* GaAlBP3 (Imm2, orthorhombic): evGW@r²SCAN calculated band gap Eg 1.72 eV
* Pb2Hg3Te5 (I-4m2, tetragonal), lattice fixed to that of Cd2Hg3Te5: GW (G0W0@r²SCAN) calculated band gap Eg 0.89 eV
* AlIn3S4Se2 (Cm, monoclinic): TASK calculated band gap Eg 3.04 eV
* YNiCuSi2 (I-4m2, tetragonal): BLYP calculated band gap Eg 0.00 eV